Calculated properties

With RPBE//rev-vdW-DF2, we obtain for the reaction of adsorbed cyclo[C(CH2CH)CHCHCHCH] with adsorbed O to adsorbed cyclo[C(CH2C)CHCHCHCH] and OH on Ir(100) (remark: not checked against measurements) a reaction energy for separately adsorbed reactants and products of -0.17 eV.
With optB88-vdW//rev-vdW-DF2, we obtain for CH3CHCHCH2* → CH2CHCHCH2* + H* on Rh(100) (remark: not checked against measurements) a reaction energy for separately adsorbed reactants and products of -0.37 eV.